First-principles data

| compound | space group | functional | real part ε1 of the complex permittivity for 633 nm light | optical dielectric constant (imaginary part, 633 nm) |
|---|---|---|---|---|
| AlGaTi4 | P4/mmm | r2SCAN | -2.0 | 25 |